1. PbGe₂Br₆ (space group C2/m), freestanding sheet, N = 2 layers: r2SCAN+rVV10 electron affinity (EA) 4.16 eV